Simulation summary

Task: estimate the DFT (r2SCAN) result for monoclinic Ge1 Pt5 (C2/m).
Answer: plasma frequency 4.66 eV, rms Fermi velocity 4.35 ×10⁵ m/s, resistivity times mean free path 11.1 ×10⁻¹⁶ Ω m², lowest plasma frequency 3.43 eV, highest plasma frequency 5.73 eV and resistivity times mean free path along best axis 7.79 ×10⁻¹⁶ Ω m²

Q: What does DFT (r2SCAN) give for tetragonal ordered Hf<sub>0.2</sub>Ti<sub>0.8</sub>Mn (P4/mmm)?
A: The plasma frequency is 4.25 eV, the rms Fermi velocity is 3.32 ×10⁵ m/s, the resistivity times mean free path is 9.55 ×10⁻¹⁶ Ω m², the lowest plasma frequency is 2.25 eV, the highest plasma frequency is 4.95 eV and the resistivity times mean free path along best axis is 7.03 ×10⁻¹⁶ Ω m².

Q: What does DFT (r2SCAN) give for Sc2Ag4Zn3 (Fmmm)?
A: The plasma frequency is 4.65 eV, the rms Fermi velocity is 5.13 ×10⁵ m/s, the resistivity times mean free path is 12.8 ×10⁻¹⁶ Ω m², the lowest plasma frequency is 4.36 eV, the highest plasma frequency is 4.97 eV and the resistivity times mean free path along best axis is 11.4 ×10⁻¹⁶ Ω m².